Calculated properties

Cu3Nb2O8 (space group P-1); derived from displacements and Berry phases for the dielectric response (r²SCAN+U); lowest polar vibration: 106 cm⁻¹
Cr4GeO18Ti5 (space group P-1); derived from displacements and Berry phases for the dielectric response (r²SCAN+U); lowest polar vibration: 139 cm⁻¹
LiNbO3-type nickel titanate; derived from displacements and Berry phases for the dielectric response (r²SCAN); lowest polar vibration: 210 cm⁻¹
Na2NiO4Ti (space group C2/c); derived from displacements and Berry phases for the dielectric response (r²SCAN+U); lowest polar vibration: 166 cm⁻¹